At the r²SCAN level, CsB3O5 (space group Cc) shows an ε∞ (r2SCAN) of 2.45.
According to r²SCAN, Ba₃Lu₄O₉ (space group R3, no. 146) has an ε∞ (r2SCAN) of 4.02.
At the r²SCAN level, ordered TlTe₀.₅S₁.₅ (space group Pnma, no. 62) shows an ε∞ (r2SCAN) of 8.98.
According to r²SCAN, Hg₂ScAlF₆ (space group Fm3̄m, no. 225) has an ε∞ (r2SCAN) of 5.24.
At the r²SCAN level, Li₃PaSe₄ (space group P2/c, no. 13) shows an ε∞ (r2SCAN) of 6.85.
According to r²SCAN, Cu₂MgS₂ (space group P3̄m1, no. 164) has an ε∞ (r2SCAN) of 7.47.
According to r²SCAN, BaMgF₄ (space group Cmc2₁, no. 36) has an ε∞ (r2SCAN) of 2.23.
At the r²SCAN level, Li4NF (space group P4/nbm) shows an ε∞ (r2SCAN) of 3.54.